Computed values

When TlNiS in C2/m, no. 12 is calculated with r2SCAN meta-GGA, the energy of formation is -0.3 eV/atom.